Simulation summary

baddeleyite-type HfO2, magnesium on the hafnium site (MgHf), ground-state structure at each charge state q; DD-r2SCAN (remark: not checked against measurements); lowest principal value of the elastic dipole (positive if it expands the crystal) (charge -2, Fermi level at the valence band top): -2.6 eV; middle principal value of the elastic dipole (positive if it expands the crystal) (charge -2, Fermi level at the valence band top): 0.9 eV; highest principal value of the elastic dipole (positive if it expands the crystal) (charge -2, Fermi level at the valence band top): 8.3 eV
Si, interstitial carbon atom next to a substitutional indium atom (C_i–In_Si), ground-state structure at each charge state q; hybrid DFT (HSE06); lowest principal value of the elastic dipole (positive if it expands the crystal) (charge 0): 0.2 eV; middle principal value of the elastic dipole (positive if it expands the crystal) (charge 0): 13.4 eV; highest principal value of the elastic dipole (positive if it expands the crystal) (charge 0): 21.7 eV
4H-SiC [P6_3mc], oxygen on the carbon site next to nitrogen on the carbon site (OC–NC), ground-state structure at each charge state q; hybrid DFT (HSE06) (remark: not checked against measurements); lowest principal value of the elastic dipole (positive if it expands the crystal) (charge +1, Fermi level at the valence band top): -14.9 eV; middle principal value of the elastic dipole (positive if it expands the crystal) (charge +1, Fermi level at the valence band top): -3.6 eV; highest principal value of the elastic dipole (positive if it expands the crystal) (charge +1, Fermi level at the valence band top): 21.6 eV
alpha-Al2O3 [R-3c], hafnium on the aluminum site (HfAl), ground-state structure at each charge state q; hybrid DFT (HSE06) (remark: not checked against measurements); lowest principal value of the elastic dipole (positive if it expands the crystal) (charge +1, Fermi level at the valence band top): 14.9 eV; middle principal value of the elastic dipole (positive if it expands the crystal) (charge +1, Fermi level at the valence band top): 14.9 eV; highest principal value of the elastic dipole (positive if it expands the crystal) (charge +1, Fermi level at the valence band top): 19.4 eV
AlN, oxygen on the nitrogen site next to germanium on the aluminum site (ON–GeAl), ground-state structure at each charge state q; DD-r2SCAN (remark: not checked against measurements); lowest principal value of the elastic dipole (positive if it expands the crystal) (charge -2, Fermi level at the valence band top): 9.9 eV; middle principal value of the elastic dipole (positive if it expands the crystal) (charge -2, Fermi level at the valence band top): 18.9 eV; highest principal value of the elastic dipole (positive if it expands the crystal) (charge -2, Fermi level at the valence band top): 27.3 eV